Formula	System	Theory	Remark	Thermochemical reaction threshold ΔE(0 K) [eV]
the gas-phase dissociative electron attachment e⁻ + Cu(acac)(NMe3) → Cu(acac)⁻ + NMe3	acac: acetylacetonato	B2GP-PLYP-D3(BJ)//ωB97X-D3(BJ)	not checked against measurements	1.12
gas-phase dissociative ionization e⁻ + Ru(NMe2)3 → Ru(NMe2)2 + NMe2⁺ (rearranged) + 2 e⁻	-	B2GP-PLYP-D3(BJ)//ωB97X-D3(BJ)	not checked against measurements	8.91
the gas-phase dissociative ionization e⁻ + Ti(vinyl)(NMe2)3 → Ti(vinyl)(NMe2)2⁺ + NMe2 + 2 e⁻	-	ωB97M-V//ωB97X-D3(BJ)	not checked against measurements	9.19
gas-phase dissociative electron attachment e⁻ + 4-MeOC6H4NH2 → C6H6NO⁻ (SMILES Nc1ccc([O])cc1) + CH3	parent molecule: 4-methoxyaniline	CCSD(T)//ωB97X-D3(BJ)	not checked against measurements	0.65